Relaxed structures from a DFT study of Co substituting for Al at the coincidence interface of Al-terminated θ-CuAl2(001) with Ta-terminated WC-type TaN(0001)

They can include metastable forms and reference structures, such as a clean host or a free molecule. Learned potentials proposed many of the starting structures, and made any amorphous part.

A slab (Al62Cu31N45Ta60), relaxed in r2SCAN with the first 48 atoms held:
198
Lattice="6.0007 6.0007 0 -12.0015 6.0007 0 0 0 35.52" pbc="T T F"
N 1.68 2.054 13.746
N -9.531 5.256 13.701
N -1.928 5.659 13.749
N 5.671 6.046 13.747
N -4.745 6.469 13.737
N -7.523 7.259 13.728
N -5.535 9.249 13.729
N -1.137 2.862 13.8
N -3.934 3.651 13.75
N 3.668 4.057 13.757
N -6.737 4.447 13.77
N 0.883 4.844 13.791
N 2.879 6.842 13.792
N 0.071 7.654 13.776
N -2.721 8.462 13.771
Ta -2.366 4.076 15.233
Ta -5.137 4.861 15.187
Ta -7.973 5.676 15.172
Ta -0.339 6.023 15.22
Ta -10.721 6.429 15.155
Ta -3.154 6.846 15.186
Ta 1.687 8.048 15.224
Ta -8.712 8.436 15.191
Ta -3.969 9.682 15.174
Ta -6.727 10.421 15.196
Ta -1.525 1.22 15.271
Ta 0.488 3.234 15.269
Ta 2.478 5.23 15.32
Ta -5.948 7.657 15.251
Ta -1.124 8.832 15.311
Cu -6.841 4.748 17.242
Cu -3.059 8.53 17.239
Cu -9.945 7.494 17.337
Cu -5.804 11.642 17.342
Cu -2.603 2.602 17.419
Cu -0.912 4.29 17.423
Al -4.739 3.614 17.632
Al -9.335 5.018 17.601
Al -1.927 6.425 17.613
Al -4.758 6.456 17.589
Al 0.818 6.852 17.598
Al -8.035 9.699 17.561
Al -7.471 7.071 17.698
Al -5.394 9.16 17.7
Al -0.283 1.967 17.804
Al 1.44 4.119 17.8
Al 3.557 6.237 17.795
Al -1.16 8.836 18.72
Ta -1.534 1.257 6.513
Ta 0.467 3.257 6.513
Ta -2.331 4.055 6.514
Ta -5.13 4.853 6.507
Ta 2.467 5.257 6.514
Ta -7.932 5.655 6.5
Ta -0.331 6.055 6.515
Ta -10.735 6.458 6.503
Ta -3.13 6.854 6.507
Ta -5.932 7.655 6.5
Ta 1.669 8.055 6.515
Ta -8.735 8.458 6.504
Ta -1.13 8.854 6.508
Ta -3.931 9.655 6.5
Ta -6.734 10.458 6.504
N 1.665 2.059 7.98
N -1.133 2.856 7.989
N -3.932 3.654 7.987
N 3.665 4.059 7.981
N -6.732 4.454 7.979
N 0.867 4.857 7.99
N -9.534 5.257 7.973
N -1.931 5.655 7.987
N 5.665 6.059 7.98
N -4.732 6.455 7.978
N 2.867 6.857 7.99
N -7.534 7.258 7.973
N 0.069 7.655 7.988
N -2.731 8.455 7.979
N -5.534 9.258 7.973
Ta -1.528 1.251 9.416
Ta 0.472 3.252 9.415
Ta -2.326 4.05 9.414
Ta -5.126 4.849 9.405
Ta 2.473 5.252 9.417
Ta -7.927 5.65 9.396
Ta -0.326 6.05 9.416
Ta -10.73 6.452 9.398
Ta -3.126 6.85 9.405
Ta -5.927 7.651 9.397
Ta 1.674 8.05 9.416
Ta -8.729 8.453 9.401
Ta -1.125 8.849 9.409
Ta -3.927 9.65 9.396
Ta -6.729 10.452 9.401
N -9.531 5.253 10.846
N 1.667 2.058 10.859
N -1.131 2.853 10.879
N -3.93 3.651 10.87
N 3.667 4.057 10.863
N -6.73 4.449 10.861
N 0.871 4.853 10.88
N -1.928 5.653 10.87
N 5.666 6.056 10.859
N -4.731 6.454 10.858
N 2.87 6.853 10.88
N -7.53 7.255 10.851
N 0.07 7.653 10.875
N -2.726 8.454 10.861
N -5.532 9.254 10.851
Ta -1.529 1.252 12.337
Ta 0.471 3.252 12.336
Ta -2.327 4.05 12.325
Ta -5.129 4.849 12.311
Ta 2.473 5.251 12.34
Ta -7.926 5.649 12.294
Ta -0.324 6.051 12.329
Ta -10.731 6.453 12.293
Ta -3.126 6.853 12.311
Ta -5.928 7.652 12.303
Ta 1.672 8.048 12.33
Ta -8.728 8.453 12.305
Ta -1.127 8.851 12.333
Ta -3.925 9.65 12.295
Ta -6.73 10.452 12.306
Cu -3.77 1.943 19.348
Cu -9.153 8.404 19.326
Cu -6.719 10.833 19.325
Cu -6.234 5.241 19.43
Cu -0.296 5.449 19.369
Cu -3.528 7.924 19.442
Al -2.222 3.886 19.849
Al -10.612 6.291 19.863
Al -1.483 1.115 20.384
Al 0.559 3.171 20.395
Al -7.394 7.187 20.626
Al -5.447 9.129 20.635
Al -2.661 10.322 20.59
Al -5.483 3.142 20.737
Al -4.186 5.882 20.731
Al 3.438 4.246 20.753
Al 1.573 6.098 20.765
Al -1.442 7.185 20.779
Cu -3.412 2.205 21.713
Cu -9.511 8.067 21.657
Cu -6.395 11.203 21.678
Cu -0.519 5.112 21.755
Cu -6.493 5.174 21.779
Cu -3.47 8.164 21.805
Al 0.441 1.244 22.831
Al 1.542 4.174 22.91
Al -8.579 6.068 22.945
Al 3.494 6.131 22.918
Al -5.516 7.236 22.933
Al -1.467 3.147 22.985
Al -4.401 4.206 22.998
Al 0.486 7.182 23.041
Al -7.393 9.12 22.962
Al -1.427 9.129 22.979
Al -2.504 6.075 23.08
Al -4.487 10.136 23.102
Cu -9.458 8.147 24.064
Cu -6.514 11.201 24.102
Cu -3.47 2.13 24.155
Cu -6.524 5.168 24.158
Cu -3.4 8.154 24.207
Cu -0.484 5.095 24.258
Al -4.49 6.094 25.135
Al -1.433 1.257 25.23
Al 0.547 3.042 25.162
Cu -2.76 4.29 25.163
Al -10.541 6.211 25.165
Cu -5.686 8.972 25.202
Al -5.387 3.237 25.332
Al 3.526 4.14 25.268
Al -8.599 4.342 25.273
Al 1.618 6.07 25.286
Al -7.509 7.205 25.298
Al -1.222 7.183 25.336
Cu -6.59 5.125 26.621
Al -3.388 8.134 26.562
Cu -6.393 11.158 26.575
Cu -3.479 2.28 26.709
Cu -9.52 8.038 26.674
Al -0.899 4.777 26.837
Al -5.681 7.31 27.318
Al -0.197 2.015 27.521
Al 1.691 4.16 27.512
Al -3.671 5.101 27.464
Al 3.569 6.112 27.538
Al -7.488 9.284 27.655
Al -10.443 5.93 27.838
Al 0.96 6.677 27.817
Cu -4.927 9.542 27.929
Al -5.649 3.212 28.037
Al -1.575 7.117 28.19
Al -2.369 9.975 28.185
Al -8.008 6.697 28.253
Al -5.857 5.494 29.318
Al -3.888 7.618 29.288

A slab (Al61CoCu31N45Ta60), relaxed in r2SCAN with the first 48 atoms held:
198
Lattice="6.0007 6.0007 0 -12.0015 6.0007 0 0 0 35.52" pbc="T T F"
N 1.68 2.054 13.746
N -9.531 5.256 13.701
N -1.928 5.659 13.749
N 5.671 6.046 13.747
N -4.745 6.469 13.737
N -7.523 7.259 13.728
N -5.535 9.249 13.729
N -1.137 2.862 13.8
N -3.934 3.651 13.75
N 3.668 4.057 13.757
N -6.737 4.447 13.77
N 0.883 4.844 13.791
N 2.879 6.842 13.792
N 0.071 7.654 13.776
N -2.721 8.462 13.771
Ta -2.366 4.076 15.233
Ta -5.137 4.861 15.187
Ta -7.973 5.676 15.172
Ta -0.339 6.023 15.22
Ta -10.721 6.429 15.155
Ta -3.154 6.846 15.186
Ta 1.687 8.048 15.224
Ta -8.712 8.436 15.191
Ta -3.969 9.682 15.174
Ta -6.727 10.421 15.196
Ta -1.525 1.22 15.271
Ta 0.488 3.234 15.269
Ta 2.478 5.23 15.32
Ta -5.948 7.657 15.251
Ta -1.124 8.832 15.311
Cu -6.841 4.748 17.242
Cu -3.059 8.53 17.239
Cu -9.945 7.494 17.337
Cu -5.804 11.642 17.342
Cu -2.603 2.602 17.419
Cu -0.912 4.29 17.423
Al -4.739 3.614 17.632
Al -9.335 5.018 17.601
Al -1.927 6.425 17.613
Al -4.758 6.456 17.589
Al 0.818 6.852 17.598
Al -8.035 9.699 17.561
Al -7.471 7.071 17.698
Al -5.394 9.16 17.7
Al -0.283 1.967 17.804
Al 1.44 4.119 17.8
Al 3.557 6.237 17.795
Al -1.16 8.836 18.72
Ta -1.534 1.257 6.513
Ta 0.467 3.257 6.513
Ta -2.331 4.054 6.514
Ta -5.13 4.853 6.507
Ta 2.467 5.257 6.514
Ta -7.932 5.655 6.5
Ta -0.331 6.055 6.515
Ta -10.735 6.457 6.503
Ta -3.13 6.854 6.507
Ta -5.932 7.655 6.5
Ta 1.669 8.055 6.515
Ta -8.734 8.458 6.503
Ta -1.129 8.854 6.508
Ta -3.931 9.655 6.5
Ta -6.734 10.458 6.504
N 1.665 2.059 7.98
N -1.133 2.856 7.989
N -3.932 3.654 7.987
N 3.666 4.058 7.981
N -6.732 4.454 7.979
N 0.868 4.856 7.99
N -9.534 5.257 7.973
N -1.931 5.655 7.987
N 5.665 6.059 7.98
N -4.732 6.455 7.978
N 2.868 6.856 7.99
N -7.534 7.257 7.973
N 0.069 7.655 7.988
N -2.731 8.455 7.979
N -5.534 9.258 7.973
Ta -1.528 1.251 9.416
Ta 0.472 3.252 9.415
Ta -2.326 4.05 9.414
Ta -5.126 4.849 9.405
Ta 2.473 5.251 9.417
Ta -7.927 5.65 9.395
Ta -0.326 6.05 9.416
Ta -10.729 6.452 9.398
Ta -3.125 6.85 9.405
Ta -5.927 7.65 9.397
Ta 1.674 8.05 9.416
Ta -8.729 8.452 9.401
Ta -1.125 8.849 9.409
Ta -3.927 9.65 9.396
Ta -6.729 10.452 9.401
N -9.531 5.253 10.846
N 1.668 2.058 10.859
N -1.13 2.853 10.878
N -3.93 3.651 10.87
N 3.667 4.057 10.863
N -6.73 4.449 10.861
N 0.871 4.853 10.88
N -1.928 5.653 10.87
N 5.666 6.056 10.86
N -4.731 6.454 10.858
N 2.871 6.853 10.88
N -7.53 7.255 10.851
N 0.071 7.653 10.875
N -2.726 8.453 10.862
N -5.532 9.254 10.851
Ta -1.528 1.252 12.337
Ta 0.471 3.251 12.336
Ta -2.327 4.05 12.325
Ta -5.129 4.849 12.31
Ta 2.473 5.251 12.34
Ta -7.926 5.648 12.294
Ta -0.324 6.051 12.329
Ta -10.731 6.453 12.293
Ta -3.126 6.852 12.311
Ta -5.928 7.652 12.302
Ta 1.673 8.048 12.329
Ta -8.728 8.453 12.304
Ta -1.126 8.85 12.333
Ta -3.925 9.65 12.295
Ta -6.73 10.452 12.305
Cu -9.196 8.399 19.335
Cu -6.729 10.856 19.318
Cu -3.761 1.954 19.354
Cu -6.249 5.233 19.43
Cu -0.286 5.448 19.36
Cu -3.54 7.945 19.42
Al -2.225 3.903 19.831
Al -10.62 6.288 19.89
Al -1.472 1.127 20.395
Al 0.551 3.182 20.406
Al -8.639 4.366 20.586
Al -7.424 7.172 20.604
Al -5.471 9.114 20.604
Al -5.487 3.15 20.737
Al 3.354 4.315 20.667
Al -4.152 5.867 20.656
Al -1.436 7.184 20.74
Al 1.531 6.147 20.79
Cu -3.401 2.227 21.725
Cu -0.534 5.109 21.746
Cu -9.532 8.078 21.692
Cu -6.405 11.181 21.661
Cu -6.441 5.205 21.793
Cu -3.452 8.191 21.758
Al -7.475 9.113 22.708
Al -5.46 7.246 22.789
Al 0.493 1.104 22.914
Al -1.362 3.074 22.91
Al 3.532 6.088 22.886
Al -1.432 9.218 22.91
Al 1.512 4.107 22.972
Al -4.416 4.237 22.998
Al -8.52 6.092 22.978
Al -2.549 6.154 23.02
Al 0.412 7.301 22.972
Al -4.424 10.19 23.016
Cu -6.472 11.015 24.146
Cu -3.362 2.193 24.153
Cu -0.57 5.141 24.202
Cu -6.408 5.394 24.227
Cu -9.496 8.068 24.156
Cu -3.444 8.189 24.168
Cu -6.525 8.311 24.752
Al 1.606 6.052 24.985
Al -2.353 10.164 25.22
Al -5.542 3.187 25.284
Al -2.911 4.545 25.318
Al 3.627 3.91 25.406
Al -10.619 6.109 25.427
Al -1.496 7.242 25.369
Al 4.256 6.553 25.538
Cu -1.159 2.913 25.606
Al -4.694 6.732 25.718
Cu -4.768 9.697 25.65
Al -8.156 6.914 25.933
Al 1.233 2.858 26.155
Cu -3.502 2.143 26.598
Al -0.362 5.027 26.696
Cu -6.468 5.303 26.688
Co -8.999 4.914 27.287
Al -6.472 8.669 27.27
Al 2.193 5.574 27.5
Al 0.297 7.487 27.538
Cu 4.5 4.985 27.608
Al -4.545 4.16 27.695
Al -2.637 6.173 27.701
Al -3.781 8.642 27.684
Al -0.553 1.374 27.787
Cu -10.086 7.112 27.771
Al -1.299 9.438 27.953
Al -5.186 10.965 28.019
Al -2.011 3.523 28.111
Al 3.071 3.126 28.23
Al -5.244 6.625 28.64
Al -7.851 6.532 28.652

A slab (Al62Cu31N45Ta60), relaxed in r2SCAN with the first 48 atoms held:
198
Lattice="6.0007 6.0007 0 -12.0015 6.0007 0 0 0 35.52" pbc="T T F"
N 1.68 2.054 13.746
N -9.531 5.256 13.701
N -1.928 5.659 13.749
N 5.671 6.046 13.747
N -4.745 6.469 13.737
N -7.523 7.259 13.728
N -5.535 9.249 13.729
N -1.137 2.862 13.8
N -3.934 3.651 13.75
N 3.668 4.057 13.757
N -6.737 4.447 13.77
N 0.883 4.844 13.791
N 2.879 6.842 13.792
N 0.071 7.654 13.776
N -2.721 8.462 13.771
Ta -2.366 4.076 15.233
Ta -5.137 4.861 15.187
Ta -7.973 5.676 15.172
Ta -0.339 6.023 15.22
Ta -10.721 6.429 15.155
Ta -3.154 6.846 15.186
Ta 1.687 8.048 15.224
Ta -8.712 8.436 15.191
Ta -3.969 9.682 15.174
Ta -6.727 10.421 15.196
Ta -1.525 1.22 15.271
Ta 0.488 3.234 15.269
Ta 2.478 5.23 15.32
Ta -5.948 7.657 15.251
Ta -1.124 8.832 15.311
Cu -6.841 4.748 17.242
Cu -3.059 8.53 17.239
Cu -9.945 7.494 17.337
Cu -5.804 11.642 17.342
Cu -2.603 2.602 17.419
Cu -0.912 4.29 17.423
Al -4.739 3.614 17.632
Al -9.335 5.018 17.601
Al -1.927 6.425 17.613
Al -4.758 6.456 17.589
Al 0.818 6.852 17.598
Al -8.035 9.699 17.561
Al -7.471 7.071 17.698
Al -5.394 9.16 17.7
Al -0.283 1.967 17.804
Al 1.44 4.119 17.8
Al 3.557 6.237 17.795
Al -1.16 8.836 18.72
Ta -1.534 1.257 6.513
Ta 0.467 3.257 6.513
Ta -2.331 4.054 6.514
Ta -5.13 4.853 6.507
Ta 2.467 5.257 6.514
Ta -7.932 5.655 6.5
Ta -0.331 6.055 6.515
Ta -10.735 6.458 6.503
Ta -3.13 6.854 6.507
Ta -5.932 7.655 6.5
Ta 1.669 8.055 6.515
Ta -8.734 8.458 6.504
Ta -1.129 8.854 6.508
Ta -3.931 9.655 6.5
Ta -6.734 10.458 6.504
N 1.665 2.059 7.98
N -1.133 2.856 7.989
N -3.932 3.654 7.987
N 3.666 4.059 7.981
N -6.732 4.454 7.979
N 0.868 4.857 7.99
N -9.534 5.257 7.973
N -1.931 5.655 7.987
N 5.665 6.059 7.98
N -4.732 6.455 7.978
N 2.868 6.856 7.99
N -7.534 7.257 7.973
N 0.069 7.655 7.988
N -2.731 8.455 7.979
N -5.534 9.258 7.973
Ta -1.528 1.251 9.416
Ta 0.472 3.252 9.415
Ta -2.326 4.05 9.414
Ta -5.126 4.849 9.405
Ta 2.473 5.251 9.417
Ta -7.927 5.65 9.396
Ta -0.326 6.05 9.416
Ta -10.729 6.452 9.398
Ta -3.125 6.85 9.405
Ta -5.927 7.651 9.397
Ta 1.674 8.05 9.416
Ta -8.729 8.452 9.401
Ta -1.125 8.849 9.409
Ta -3.926 9.65 9.396
Ta -6.729 10.452 9.401
N -9.531 5.253 10.846
N 1.668 2.058 10.859
N -1.13 2.853 10.878
N -3.93 3.651 10.87
N 3.667 4.057 10.863
N -6.73 4.449 10.861
N 0.871 4.853 10.88
N -1.928 5.653 10.87
N 5.666 6.056 10.86
N -4.731 6.454 10.858
N 2.87 6.853 10.88
N -7.53 7.255 10.851
N 0.071 7.653 10.875
N -2.726 8.454 10.862
N -5.532 9.254 10.851
Ta -1.528 1.252 12.337
Ta 0.471 3.251 12.336
Ta -2.327 4.05 12.325
Ta -5.129 4.849 12.311
Ta 2.473 5.251 12.34
Ta -7.926 5.649 12.294
Ta -0.324 6.051 12.329
Ta -10.731 6.454 12.293
Ta -3.126 6.852 12.311
Ta -5.928 7.652 12.303
Ta 1.673 8.048 12.33
Ta -8.728 8.453 12.304
Ta -1.126 8.85 12.333
Ta -3.925 9.65 12.295
Ta -6.73 10.452 12.305
Cu -3.776 1.965 19.342
Cu -9.179 8.382 19.326
Cu -6.721 10.834 19.298
Cu -6.261 5.24 19.439
Cu -0.294 5.454 19.373
Cu -3.538 7.964 19.441
Al -2.243 3.929 19.822
Al -10.604 6.276 19.908
Al -1.462 1.142 20.365
Al 0.551 3.188 20.401
Al -8.636 4.336 20.602
Al 3.355 4.306 20.637
Al -7.416 7.165 20.621
Al -5.476 9.099 20.603
Al -5.493 3.164 20.741
Al -4.206 5.915 20.692
Al 1.54 6.154 20.775
Al -1.448 7.202 20.761
Cu -6.407 11.183 21.619
Cu -3.378 2.283 21.683
Cu -9.526 8.078 21.673
Cu -0.528 5.133 21.767
Cu -6.458 5.202 21.823
Cu -3.491 8.182 21.813
Al -7.479 9.117 22.697
Al 3.484 6.122 22.794
Al 0.498 1.123 22.853
Al -1.338 3.09 22.943
Al -5.52 7.255 22.925
Al -1.453 9.176 22.925
Al 1.505 4.136 22.968
Al -4.411 4.269 23.002
Al -8.536 6.07 22.971
Al -2.549 6.189 23.029
Al 0.436 7.274 22.989
Al -4.457 10.182 23.039
Cu -3.4 2.249 24.081
Cu -9.494 8.064 24.116
Cu -6.49 11.107 24.053
Cu -0.547 5.188 24.228
Cu -6.401 5.289 24.26
Cu -3.544 8.201 24.265
Cu -6.436 8.721 24.826
Al 3.378 4.159 25.127
Al -1.582 0.9 25.183
Al -8.39 4.207 25.161
Al 1.576 6.245 25.17
Al -5.507 3.144 25.317
Al -2.983 4.707 25.338
Al -1.481 7.287 25.342
Al -10.606 6.118 25.429
Cu -1.165 3.162 25.641
Al -4.963 6.845 25.814
Al -7.953 7.007 25.821
Al 1.179 2.808 26.031
Cu -4.568 9.707 26.068
Cu -3.347 2.287 26.537
Cu -6.798 11 26.56
Cu -6.595 5.073 26.756
Al -0.342 5.148 26.762
Al -6.4 8.711 27.371
Al 3.023 5.891 27.497
Al -8.914 5.009 27.621
Al -1.37 8.829 27.645
Al -0.574 1.418 27.663
Al -4.573 4.104 27.744
Al -2.757 6.297 27.662
Al 0.724 7.343 27.663
Cu -10.114 7.141 27.827
Al 3.033 3.36 27.926
Al -1.978 3.645 28.154
Al -3.927 8.666 28.545
Al -5.412 6.464 28.646
Al -5.359 10.993 28.553
Al -7.896 7.148 28.911

A slab (Al61CoCu31N45Ta60), relaxed in r2SCAN with the first 48 atoms held:
198
Lattice="6.0007 6.0007 0 -12.0015 6.0007 0 0 0 35.52" pbc="T T F"
N 1.68 2.054 13.746
N -9.531 5.256 13.701
N -1.928 5.659 13.749
N 5.671 6.046 13.747
N -4.745 6.469 13.737
N -7.523 7.259 13.728
N -5.535 9.249 13.729
N -1.137 2.862 13.8
N -3.934 3.651 13.75
N 3.668 4.057 13.757
N -6.737 4.447 13.77
N 0.883 4.844 13.791
N 2.879 6.842 13.792
N 0.071 7.654 13.776
N -2.721 8.462 13.771
Ta -2.366 4.076 15.233
Ta -5.137 4.861 15.187
Ta -7.973 5.676 15.172
Ta -0.339 6.023 15.22
Ta -10.721 6.429 15.155
Ta -3.154 6.846 15.186
Ta 1.687 8.048 15.224
Ta -8.712 8.436 15.191
Ta -3.969 9.682 15.174
Ta -6.727 10.421 15.196
Ta -1.525 1.22 15.271
Ta 0.488 3.234 15.269
Ta 2.478 5.23 15.32
Ta -5.948 7.657 15.251
Ta -1.124 8.832 15.311
Cu -6.841 4.748 17.242
Cu -3.059 8.53 17.239
Cu -9.945 7.494 17.337
Cu -5.804 11.642 17.342
Cu -2.603 2.602 17.419
Cu -0.912 4.29 17.423
Al -4.739 3.614 17.632
Al -9.335 5.018 17.601
Al -1.927 6.425 17.613
Al -4.758 6.456 17.589
Al 0.818 6.852 17.598
Al -8.035 9.699 17.561
Al -7.471 7.071 17.698
Al -5.394 9.16 17.7
Al -0.283 1.967 17.804
Al 1.44 4.119 17.8
Al 3.557 6.237 17.795
Al -1.16 8.836 18.72
Ta -1.534 1.257 6.513
Ta 0.467 3.257 6.513
Ta -2.331 4.054 6.514
Ta -5.13 4.853 6.507
Ta 2.467 5.257 6.514
Ta -7.932 5.655 6.5
Ta -0.331 6.055 6.515
Ta -10.735 6.458 6.503
Ta -3.13 6.854 6.507
Ta -5.932 7.655 6.5
Ta 1.669 8.055 6.515
Ta -8.734 8.458 6.504
Ta -1.129 8.854 6.508
Ta -3.931 9.655 6.5
Ta -6.734 10.458 6.504
N 1.665 2.059 7.98
N -1.133 2.856 7.989
N -3.932 3.654 7.987
N 3.665 4.059 7.981
N -6.732 4.454 7.979
N 0.868 4.856 7.99
N -9.534 5.257 7.973
N -1.931 5.655 7.987
N 5.665 6.059 7.98
N -4.732 6.455 7.978
N 2.867 6.856 7.99
N -7.534 7.258 7.973
N 0.069 7.655 7.988
N -2.731 8.455 7.979
N -5.534 9.258 7.973
Ta -1.528 1.251 9.416
Ta 0.472 3.252 9.415
Ta -2.326 4.05 9.414
Ta -5.126 4.849 9.405
Ta 2.473 5.251 9.417
Ta -7.927 5.65 9.396
Ta -0.326 6.05 9.416
Ta -10.729 6.452 9.399
Ta -3.126 6.85 9.405
Ta -5.927 7.65 9.397
Ta 1.674 8.05 9.416
Ta -8.729 8.452 9.401
Ta -1.125 8.849 9.409
Ta -3.927 9.65 9.396
Ta -6.729 10.452 9.401
N -9.531 5.253 10.846
N 1.667 2.058 10.859
N -1.13 2.853 10.879
N -3.93 3.651 10.87
N 3.667 4.057 10.863
N -6.73 4.449 10.861
N 0.871 4.853 10.88
N -1.928 5.653 10.87
N 5.666 6.056 10.86
N -4.731 6.454 10.858
N 2.871 6.853 10.88
N -7.53 7.255 10.851
N 0.07 7.653 10.875
N -2.726 8.454 10.861
N -5.532 9.254 10.851
Ta -1.529 1.252 12.337
Ta 0.471 3.251 12.336
Ta -2.327 4.05 12.325
Ta -5.129 4.849 12.311
Ta 2.473 5.251 12.34
Ta -7.926 5.649 12.295
Ta -0.324 6.051 12.329
Ta -10.731 6.453 12.293
Ta -3.126 6.852 12.31
Ta -5.928 7.652 12.303
Ta 1.673 8.048 12.329
Ta -8.728 8.454 12.305
Ta -1.126 8.85 12.333
Ta -3.925 9.65 12.295
Ta -6.73 10.452 12.306
Cu -9.155 8.394 19.314
Cu -6.736 10.849 19.297
Cu -3.771 1.984 19.354
Cu -0.319 5.442 19.38
Cu -3.56 7.968 19.44
Cu -6.319 5.248 19.453
Al -2.293 3.962 19.848
Al -10.62 6.294 19.879
Al -1.505 1.175 20.379
Al 0.522 3.189 20.399
Al -5.48 9.139 20.615
Al -2.692 10.32 20.602
Al -5.518 3.129 20.736
Al 3.362 4.313 20.657
Al -4.228 5.91 20.675
Al -7.415 7.183 20.66
Al 1.534 6.148 20.75
Al -1.472 7.196 20.759
Cu -9.535 8.094 21.633
Cu -6.43 11.236 21.61
Cu -3.454 2.212 21.75
Cu -6.505 5.156 21.824
Cu -0.523 5.159 21.783
Cu -3.522 8.139 21.819
Al 0.408 1.282 22.77
Al -7.479 9.175 22.787
Al -4.395 4.237 22.903
Al 1.537 4.182 22.919
Al -8.598 6.059 22.916
Al 3.477 6.189 22.895
Al -5.598 7.223 22.95
Al -1.529 9.099 22.949
Al -1.466 3.19 22.968
Al -2.524 6.128 23.032
Al 0.475 7.23 23.01
Al -4.519 10.132 23.022
Cu -6.535 11.241 24.016
Cu -9.473 8.181 24.05
Cu -3.535 2.256 24.215
Cu -6.422 5.074 24.217
Cu -0.409 5.226 24.255
Cu -3.626 8.094 24.303
Cu -6.098 8.903 24.853
Al -10.523 6.218 25.072
Al -1.389 1.238 25.232
Al -2.665 10.193 25.192
Al 0.603 3.072 25.338
Al 3.62 4.102 25.329
Al 1.782 6.087 25.341
Al -7.793 6.834 25.404
Al -0.296 8.318 25.425
Cu -1.972 3.805 25.503
Al -4.41 4.309 25.6
Al -2.46 6.465 25.737
Al -5.179 6.9 26.028
Cu -6.17 10.985 26.484
Cu -6.657 4.943 26.634
Cu -3.408 2.176 26.741
Cu -9.337 8.083 26.699
Cu -4.427 9.178 26.748
Al -0.342 5.159 26.794
Co -9.438 5.504 27.007
Al -6.884 8.842 27.379
Al 1.945 4.122 27.601
Al 3.908 6.042 27.56
Al 0.754 0.897 27.712
Al -1.095 2.724 27.739
Al -2.918 4.74 27.933
Al -5.383 3.228 28.027
Al 1.344 6.643 28.14
Al -1.219 7.237 28.133
Al -2.336 9.75 28.077
Al -7.904 6.618 28.296
Al -3.777 7.431 28.355
Al -5.533 5.655 28.908
